Simulation summary

alpha-quartz SiO2 (P3221), interstitial N, net spin 0 μB at charge +1 and 1 μB at charge 0 by HSE06 hybrid DFT (remark: such values missed their lab check) -> relaxation energy (charge +1, from the geometry of charge 0) 1.54 eV, Huang Rhys factor (charge +1, from the geometry of charge 0) 25, effective phonon energy (charge +1, along the +1/0 configuration coordinate) 55 meV, relaxation energy (charge 0, from the geometry of charge +1) 1.62 eV, Huang Rhys factor (charge 0, from the geometry of charge +1) 25, effective phonon energy (charge 0, along the +1/0 configuration coordinate) 58 meV
monoclinic HfO2 (P21/c), vacancy of Hf, net spin 0 μB at charge -2 and 1 μB at charge -3, in a metastable form at charge -3 by HSE06 hybrid DFT (remark: one charge is never the lowest (negative U); such values missed their lab check) -> relaxation energy (charge -3, from the geometry of charge -2) 4.03 eV
4H-SiC (P63mc), Pt on Si's site, on the hexagonal site of Si, net spin 3 μB at charge -1 and 2 μB at charge -2 by HISS (remark: such values missed their lab check) -> relaxation energy (charge -1, from the geometry of charge -2) 0.28 eV, Huang Rhys factor (charge -1, from the geometry of charge -2) 4.4, effective phonon energy (charge -1, along the -1/-2 configuration coordinate) 53 meV, relaxation energy (charge -2, from the geometry of charge -1) 0.28 eV, Huang Rhys factor (charge -2, from the geometry of charge -1) 4.4, effective phonon energy (charge -2, along the -1/-2 configuration coordinate) 54 meV
Si-I, defect pair of fluorine in an interstitial position and gold on a lattice site (F(i)–Au(Si)), net spin moment: 0 μB for charge +2, 1 μB for charge +1 by r2SCAN meta-GGA (remark: it has rearranged away from the named sites; one charge would lose its carrier to a band; such values missed their lab check) -> relaxation energy (charge +2, from the geometry of charge +1) 0.08 eV, Huang Rhys factor (charge +2, from the geometry of charge +1) 6.2, effective phonon energy (charge +2, along the +2/+1 configuration coordinate) 12 meV, relaxation energy (charge +1, from the geometry of charge +2) 0.06 eV, Huang Rhys factor (charge +1, from the geometry of charge +2) 4.8, effective phonon energy (charge +1, along the +2/+1 configuration coordinate) 11 meV
wurtzite GaN (#186), nitrogen self-interstitial (N(i)), net spin moment: 2 μB for charge +1, 1 μB for charge 0 by DD-r²SCAN (remark: such values missed their lab check) -> relaxation energy (charge +1, from the geometry of charge 0) 1.05 eV, Huang Rhys factor (charge +1, from the geometry of charge 0) 28, effective phonon energy (charge +1, along the +1/0 configuration coordinate) 34 meV, relaxation energy (charge 0, from the geometry of charge +1) 0.89 eV, Huang Rhys factor (charge 0, from the geometry of charge +1) 23, effective phonon energy (charge 0, along the +1/0 configuration coordinate) 35 meV
beta-Si3N4, niobium replacing silicon (Nb(Si)), net spin moment: 1 μB for charge -2, 0 μB for charge -3 by HISS (remark: one charge is never the lowest (negative U); such values missed their lab check) -> relaxation energy (charge -2, from the geometry of charge -3) 2.21 eV, relaxation energy (charge -3, from the geometry of charge -2) 0.96 eV
monoclinic indium gallium zinc oxide InGaZnO4 (#10), iridium replacing gallium (Ir(Ga)), ordered-cation model, N↑ − N↓ equivalent to 1 μB at q = +1 and 2 μB at q = 0 by HSE06 hybrid DFT (remark: such values missed their lab check) -> relaxation energy (charge +1, from the geometry of charge 0) 1.15 eV, Huang Rhys factor (charge +1, from the geometry of charge 0) 24, effective phonon energy (charge +1, along the +1/0 configuration coordinate) 44 meV, relaxation energy (charge 0, from the geometry of charge +1) 1.15 eV, Huang Rhys factor (charge 0, from the geometry of charge +1) 27, effective phonon energy (charge 0, along the +1/0 configuration coordinate) 38 meV
monoclinic ZrO2 (#14), lithium replacing zirconium (Li(Zr)), net spin moment: 1 μB for charge -2, 0 μB for charge -3 by HISS (remark: one charge is never the lowest (negative U); such values missed their lab check) -> relaxation energy (charge -2, from the geometry of charge -3) 1.60 eV, Huang Rhys factor (charge -2, from the geometry of charge -3) 35, effective phonon energy (charge -2, along the -2/-3 configuration coordinate) 42 meV, relaxation energy (charge -3, from the geometry of charge -2) 1.68 eV, Huang Rhys factor (charge -3, from the geometry of charge -2) 33, effective phonon energy (charge -3, along the -2/-3 configuration coordinate) 47 meV